First-principles data

formula  symmetry  system  method  result
hexagonal CuNi₅  P-6m2, #187  -  r²SCAN  DOS near EF (about ±0.2 eV) 1.221 states/eV per atom; spin polarization near the Fermi level -75.97 %; maximum local spin moment 0.770 μ_B; orbital contribution to the magnetic moment of the most magnetic element 0.052 μ_B
rhombohedral NOSn₆  R-3, #148  cell parameters taken from V₆NO  PET-OMat-S (machine-learned potential)  bulk modulus K 421 GPa